Simulation summary

When an inhibitor layer of hexafluoroacetylacetone (enol) (bound by Hhfac + OH* → C5HO2F6* + H2O) on amorphous SiO2 with 4.1 OH per nm² (1.45 nm² cell, 0.7 molecules per nm²) is calculated with r2SCAN+rVV10 (remark: one patch of a glass that a learned potential made; the slab has a lower form; this layer may not form), the mean d(O-Si) of the bonds to the surface is 1.65 Å, the average Bader partial charge of the largest surface-bound fragment of a molecule is -0.86 e and the Δμz of the cell relative to the uninhibited surface, with z along the outward normal and positive meaning positive end outward is -0.20 e Å.